Q: What does DFT (r2SCAN) give for a Ga atom (bonded to 4 O; 3.71 Å from the defect) at interstitial H (charge +1; as a hydroxyl; nearest metals Zn at 2.3 Å, Zn at 2.4 Å, In at 2.5 Å, Ga at 2.7 Å and Ga at 3.4 Å) in low-density a-InGaZnO₄ (ρ = 5.53 g/cm³) (remark: not checked against measurements; a learned potential made the glass; without the cell's charged background, about 0.2 eV higher per unit of positive charge; with the core hole its sign may differ)?
A: The initial-state Ga 1s binding-energy shift (relative to its element's mean in the defect-free film) is -0.49 eV and the initial-state Ga 1s binding-energy shift (relative to the same atom without the defect) is 0.02 eV.

Task: estimate the DFT (r2SCAN) result for a Ga atom (bonded to 4 O; 3.96 Å from the defect) at an O vacancy (charge +2; the missing O was bonded to 3 Ga; nearest metals Ga at 1.9 Å, Ga at 2.0 Å, Ga at 2.1 Å, Ga at 2.7 Å and Ga at 2.9 Å) in Ga₂O₃ in the amorphous phase (remark: not checked against measurements; a learned potential made the glass; without the cell's charged background, about 0.2 eV higher per unit of positive charge; with the core hole its sign may differ).
Answer: initial-state Ga 1s binding-energy shift (relative to its element's mean in the defect-free film) 0.03 eV and initial-state Ga 1s binding-energy shift (relative to the same atom without the defect) 0.22 eV